First-principles data

Calculations on an O atom (neighbours Ga at 1.82 Å (which has 4 O), Zn at 1.97 Å (3 O), Zn at 2.02 Å (5 O); 2.73 Å from the defect) at an O vacancy holding one H (charge +1; as H on metal; the missing O was bonded to 1 In, 1 Ga and 1 Zn; nearest metals In at 1.7 Å, Ga at 2.1 Å, Zn at 2.2 Å, Zn at 2.8 Å and Ga at 3.0 Å) in amorphous phase of InGaZnO4 (3 K/ps quench) with LAK ΔSCF on r2SCAN geometries (remark: not checked against measurements; a learned potential made the glass; without the cell's charged background, about 0.2 eV higher per unit of positive charge) yield an oxygen 1s core-level binding energy minus its mean value in the film without defects of -0.18 eV.